First-principles data

## ordered Na$_{0.75}$Li$_{0.25}$ (Pm$\bar{3}$n)
r2SCAN results
total magnetic moment per atom: 0.00 μB per atom

## Rb4Tl4SrO5 (I4/mmm)
r²SCAN+rVV10 results
total magnetic moment per atom: 0.00 μB per atom

## Cs2LuAlO4 (I-4)
HSE06 results
total magnetic moment per atom: 0.00 μB per atom

## Na$_3$ZnO(PO$_4$) (Pna2$_1$)
HSE06 results
total magnetic moment per atom: 0.00 μB per atom